HSE06 hybrid DFT run on 4H-SiC, pair made of a vanadium-for-Si substitution and a Sc-for-Si substitution, 4H polytype, charge -1, spin 1/2, on the quasi-cubic site of Si and the quasi-cubic site of Si, about C1 symmetry, nucleus: Si with 4 C at 1.87 to 1.90 Å, 3.05 Å from the atom with the most spin, mean of 2 alike (remark: the isotropic part lacks core polarization) finished: isotropic part of the ²⁹Si hyperfine tensor = -28.9 MHz, ²⁹Si anisotropic hyperfine parameter b (with A∥ = a + 2b) = -1.56 MHz
r²SCAN on HSE06 geometries run on diamond cubic Si (Fd-3m), Re_i defect, charge 0, spin 1/2, about D2 symmetry, nucleus: Si with 4 Si at 2.35 to 2.39 Å and 1 Re at 2.72 Å, 2.72 Å from the atom with the most spin, mean of 2 alike, the higher in axial coupling's size of 2 such (remark: rough, as it's sensitive to the k-mesh; the isotropic part lacks core polarization) finished: isotropic part of the ²⁹Si hyperfine tensor = 21.3 MHz, ²⁹Si anisotropic hyperfine parameter b (with A∥ = a + 2b) = -0.84 MHz